Computed values

| crystal | space group | theory | net spin moment [μ_B/atom] |
|---|---|---|---|
| Zr3Ru4In | R-3m | DFT-r2SCAN | 0.0 |
| monoclinic Cu2 S2 Se2 Si1 Zn1 | Pc | DFT-HSE06 | 0.0 |
| Cu2MnTe3 | P21/m | DFT-r2SCAN | 0.6 |
| tetragonal Ba1 Mg6 Zn2 | P4/mmm | vdW-DF-cx | 0.0 |
| CaMg(PO4)F | C2/c | DFT-r2SCAN | 0.0 |
| cubic In4 Se4 Sn1 | Pa-3 | r2SCAN0 | 0.0 |
| antiperovskite Co3SnC | Pm-3m | DFT-r2SCAN | 0.6 |
| orthorhombic Ag1 Cd2 Ga1 S4 | Pmn2_1 | r2SCAN+rVV10 | 0.0 |